We ran HSE06+SOC on holes in cubic ordered Sr0.25Ca0.75O (Pm-3m, no. 221) and found that its Seebeck coefficient at 300 K (doping 1e+18 per cm³) is 652 μV/K, its Seebeck coefficient at 300 K (doping 1e+19 per cm³) is 455 μV/K, its Seebeck coefficient at 300 K (doping 1e+20 per cm³) is 268 μV/K and its Seebeck coefficient at 300 K (doping 1e+21 per cm³) is 132 μV/K.